formula, case, theory, remark, result
O* on Ru(0001) with 9.8 pre-adsorbed O* per nm², 1.02 nm² cell, rev-vdW-DF2, this method missed its lab check on clean surfaces, formation energy (against H2O(g) and H2(g)) 0.31 eV; change in adsorption energy from the clean surface (positive if weaker) 0.95 eV
substitutional N on the O site in amorphous In-Ga-O (In:Ga = 1:2), "at an O site originally bonded to Ga at 1.87 Å, Ga at 1.88 Å, Ga at 2.04 Å, Fermi level at the conduction band minimum, against ½N2 and ½O2", r2SCAN, "a learned potential made the glass; not checked against measurements, and a related check on crystals missed; a single hole may be bound too weakly; one site in one model", formation energy (charge 0) 4.30 eV
CH₂OH on (131)-oriented C54 TiSi₂ with a mixed Si/Ti terminating layer (crystal axes chosen so that a < b < c), -, rev-vdW-DF2, this method missed its lab check, "formation energy (against CH4(g), H2O(g) and H2(g)) 0.45 eV"
CH₃CH(CH₃)NC(CH₃)NC(CH)CH₃/NiAl(110) with mixed Al/Ni termination, -, RPBE//rev-vdW-DF2, the same calculation in rev-vdW-DF2 missed its lab check, "formation energy (against CH4(g), NH3(g) and H2(g)) 9.96 eV"
Sc(cyclo[CCHCHCHCH]) adsorbed on Al/Sc-terminated Al3Sc(111), -, optB88-vdW//rev-vdW-DF2, the same calculation in rev-vdW-DF2 missed its lab check, "formation energy (against Sc(s), CH4(g) and H2(g)) 4.10 eV"
F on O's site in amorphous In-Ga-Zn oxide (In:Ga:Zn = 2:1:2), "at an O site originally bonded to Ga at 1.80 Å, Zn at 1.96 Å, In at 2.10 Å, Fermi level at the conduction band minimum, against ½F2 and ½O2", HSE06 (relaxed in HSE06), a learned potential made the glass; not checked against measurements; one site in one model, formation energy (charge +1) -0.48 eV; formation energy (charge -1) 1.01 eV
IrO on the (111) surface of iridium, -, r2SCAN+rVV10//rev-vdW-DF2, the same calculation in rev-vdW-DF2 missed its lab check, "formation energy (against Ir(s), H2O(g) and H2(g)) 1.35 eV"
N on O's site in amorphous In-Ga-Zn oxide (In:Ga:Zn = 10:1:1), "at an O site originally bonded to In at 2.09 Å, In at 2.15 Å, In at 2.26 Å, In at 2.42 Å, Fermi level at the conduction band minimum, against ½N2 and ½O2", HSE06, "a learned potential made the glass; not checked against measurements, and a related check on crystals missed; one site in one model; includes a lasting rearrangement of the glass", formation energy (charge +1) 4.78 eV
atomic hydrogen on the nickel/silicon-terminated (111) face of NiSi precovered with silicon at 13.0 atoms/nm², 1.54 nm² cell, RPBE//rev-vdW-DF2, the same calculation in rev-vdW-DF2 missed its lab check on clean surfaces; the search may have missed a lower arrangement of the layer, formation energy (against H2(g)) -0.47 eV
a vacancy of Ru in amorphous Ru50Ta50, mean over sites, PBEsol on r2SCAN geometries, not checked against measurements; a learned potential made the glass; only 2 sites gave a value; sites were chosen for an easy hop of the host's atom, formation energy (against bulk Ru) 2.25 eV
CH₂OH adsorbate on an ε-TaN(10-11) slab with N termination, -, optB88-vdW//rev-vdW-DF2, the same calculation in rev-vdW-DF2 missed its lab check, "formation energy (against CH4(g), H2O(g) and H2(g)) -0.05 eV"
Rh(EtCp) adsorbed on Rh(111), -, RPBE//rev-vdW-DF2, the same calculation in rev-vdW-DF2 missed its lab check, "formation energy (against Rh(s), CH4(g) and H2(g)) 7.77 eV"
H_i near the Al₂O₃/4H-SiC(0001) interface, "2.5 Å into the 4H-SiC from interface 1, the Si face, (0001), of 4H-SiC against Al2O3, bonded to 1 C + 1 Si at charge +1, bonded to 3 Si at charge -1, Fermi level at the VBM of 4H-SiC, against H2 molecules", HSE06, one site in one model; its depth differs with its charge; not checked against measurements, formation energy (charge +1) 0.22 eV
"hole-induced peroxide defect (self-trapped holes, net charge +2) in underdense amorphous InGaZnO₄ (4.75 g/cm³)", "on atoms within a few Å of an O site at the top of the valence band, originally bonded to Zn at 1.87 Å, In at 2.08 Å, In at 2.10 Å, Fermi level at the conduction band minimum, against the perfect film", HSE06 (relaxed in HSE06), "a learned potential made the glass; not checked against measurements, and a related check on crystals missed; one site in one model", formation energy (charge +2) 3.77 eV
SiC/CoAl(110) with mixed Al/Co termination, -, optB88-vdW//rev-vdW-DF2, the same calculation in rev-vdW-DF2 missed its lab check, "formation energy (against CH4(g), SiH4(g) and H2(g)) 1.61 eV"
V_O near the Al₂O₃/Si(001) interface, "1.4 Å into the amorphous Al2O3 from interface 1, the upper (001) face of Si against Al2O3, at a site bonded to 2 Al + 1 Si, Fermi level at the VBM of Si, against O2 molecules", r2SCAN, one site in one model; not checked against measurements, formation energy (charge +1) 5.28 eV
BBr₂ on the (110) surface of tungsten, -, r2SCAN+rVV10//rev-vdW-DF2, "the same calculation in rev-vdW-DF2 missed its lab check; some starts fell apart, so it may be short-lived", "formation energy (against HBr(g), BH3(g) and H2(g)) -3.80 eV"
SiIN(C(CH₃)(NCH₃))(CH₃) on NiSi₂(111) with Si termination, -, RPBE//rev-vdW-DF2, the same calculation in rev-vdW-DF2 missed its lab check, "formation energy (against CH4(g), NH3(g), SiH4(g), HI(g) and H2(g)) 4.50 eV"
F on O's site in amorphous In-Ga-Zn oxide (In:Ga:Zn = 1:1:2), "at an O site originally bonded to Zn at 1.98 Å, In at 2.11 Å, Zn at 2.13 Å, In at 2.21 Å, Fermi level at the conduction band minimum, against ½F2 and ½O2", r2SCAN, a learned potential made the glass; not checked against measurements; one site in one model; in a larger cell the conduction band may take its electrons, formation energy (charge -1) 1.51 eV
"fluorine incorporated in place of oxygen in an amorphous oxide of In, Ga and Zn in the atomic ratio 2:1:1", "at an O site originally bonded to Zn at 1.91 Å, Zn at 1.95 Å, In at 2.18 Å, In at 2.28 Å, Fermi level at the conduction band minimum, against ½F2 and ½O2", HSE06, a learned potential made the glass; not checked against measurements; one site in one model, formation energy (charge +1) -0.93 eV
CH₃CCCCH₃ adsorbed on the (100) facet of RuAl with Al as the terminating layer, -, r2SCAN+rVV10//rev-vdW-DF2, the same calculation in rev-vdW-DF2 missed its lab check, formation energy (against CH4(g) and H2(g)) 6.23 eV
Al(CH3CH(CH2)CH3)(EtCp) adsorbed on Al/Ir-terminated IrAl(110), -, r2SCAN+rVV10//rev-vdW-DF2, the same calculation in rev-vdW-DF2 missed its lab check, "formation energy (against Al(s), CH4(g) and H2(g)) 6.88 eV"
"H interstitial at the a-SiO₂/a-InGaZnO₄ interface, structural model 2", "2.0 Å into the amorphous SiO2 from interface 2, bonded to 1 O at charge +1, bonded to 1 Ga + 1 In at charge -1, Fermi level at the VBM of amorphous InGaZnO4, against H2 molecules", HSE06, one site in one model; not checked against measurements, formation energy (charge +1) -3.26 eV
Sc(CH3NCH2)(N(CH3)2)2 adsorbed on Sc/Si-terminated ScSi(010) (axes c < a < b), -, r2SCAN+rVV10//rev-vdW-DF2, the same calculation in rev-vdW-DF2 missed its lab check; the program warned about an electronic state, "formation energy (against Sc(s), CH4(g), NH3(g) and H2(g)) 1.26 eV"